DFT results

r²SCAN gives ordered YGa0.5Al0.5 in P2_1/m a shear modulus G of 43.7 GPa, an E of 108 GPa, a lateral contraction ratio ν of 0.24, a ρ of 4.62 g/cm3, a bulk modulus B of 68.2 GPa and a universal elastic anisotropy (A_U) of 0.64.
r²SCAN gives ScMg3Ni4 in P4/mmm a shear modulus G of 45.6 GPa, an E of 118 GPa, a lateral contraction ratio ν of 0.30, a ρ of 5.13 g/cm3, a bulk modulus B of 97.5 GPa and a universal elastic anisotropy (A_U) of 1.4.